CoPS (Pbca) / r2SCAN meta-GGA / formation energy from the elements -0.61 eV per atom
LiAc3Fe2O9 (P-3m1) / r2SCAN+U / formation energy from the elements -2.77 eV per atom
rhombohedral Ba₃IrO₆Sc (R3̄c, #167) / r2SCAN meta-GGA / formation energy from the elements -2.72 eV per atom
orthorhombic Se₃Sn₂Sr (Immm, #71) / r2SCAN+rVV10 / formation energy from the elements -1.06 eV per atom
monoclinic C₁₂H₁₀Co₂O₁₁S₂ (C2/c, #15) / r2SCAN+rVV10 / formation energy from the elements -0.68 eV per atom
monoclinic CrHf₂Li₂S₆ (C2/m, #12) / r2SCAN meta-GGA / formation energy from the elements -1.59 eV per atom
tetragonal Al₅MnY (P4/mmm, #123) / r2SCAN meta-GGA / formation energy from the elements -0.31 eV per atom
C16H11F3O (P-1) / r2SCAN+rVV10 / formation energy from the elements -0.27 eV per atom
orthorhombic Pt₅Y (Cmmm, #65) / r2SCAN meta-GGA / formation energy from the elements -0.68 eV per atom
orthorhombic PdZn₃Zr₃ (Imm2, #44) / r2SCAN meta-GGA / formation energy from the elements -0.37 eV per atom
tetragonal ordered AgI₀.₅Br₀.₅ (I4̄2d, #122) / r2SCAN+rVV10 / formation energy from the elements -0.30 eV per atom
tetragonal AlGa₆Mg (P4/mmm, #123) / r2SCAN meta-GGA / formation energy from the elements 0.05 eV per atom
orthorhombic AgCs₂I₅ (Fmmm, #69) / r2SCAN+rVV10 / formation energy from the elements -0.96 eV per atom
rhombohedral Ge₂Li₂Ni₃ (R3̄m, #166) / r2SCAN meta-GGA / formation energy from the elements -0.35 eV per atom
orthorhombic Ca₂O₅PdSr (Immm, #71) / r2SCAN meta-GGA / formation energy from the elements -2.30 eV per atom
trigonal Cl₆HgNaPa (P3̄1c, #163) / r2SCAN+rVV10 / formation energy from the elements -1.85 eV per atom
monoclinic AlBa₂PSi (P2₁/m, #11) / r2SCAN+rVV10 / formation energy from the elements -0.77 eV per atom
orthorhombic AlLaSiZn₂ (Imm2, #44) / r2SCAN meta-GGA / formation energy from the elements -0.50 eV per atom
orthorhombic Ga₂TaZr₃ (Fmm2, #42) / r2SCAN meta-GGA / formation energy from the elements -0.46 eV per atom
Ag2RhGa (P4/mmm) / r2SCAN meta-GGA / formation energy from the elements -0.13 eV per atom
TaCoB2 (Pnma) / r2SCAN meta-GGA / formation energy from the elements -0.61 eV per atom
monoclinic Ca₂O₇Os₂ (C2, #5) / r2SCAN meta-GGA / formation energy from the elements -2.02 eV per atom
C4H8B8N2 (C2/c) / r2SCAN+rVV10 / formation energy from the elements 0.03 eV per atom
triclinic Cl₆K₂RuTl (P1̄, #2) / r2SCAN+rVV10 / formation energy from the elements -1.48 eV per atom